{"formula": "non-crystalline InGaZnO₄ formed by cooling at 270 kelvin per picosecond", "case": "Zn atom (bonded to 4 O; 3.89 Å from the defect) at an O vacancy holding one H (charge -1; as H on metal; the missing O was bonded to 1 In, 1 Ga and 2 Zn; nearest metals Zn at 1.8 Å, In at 2.0 Å, Ga at 2.2 Å, Zn at 2.3 Å and In at 3.4 Å)", "xc": "DFT (r2SCAN)", "remark": "such values missed their lab check; a learned potential made the glass; it may ionize in a larger cell; metals trap two of the electrons, and in HSE06 such forms are almost never as stable as charge +1; includes a lasting rearrangement of the glass", "C_Q (e²qQ/h) of ⁶⁷Zn [MHz]": 30.6, "η (EFG)": 0.42}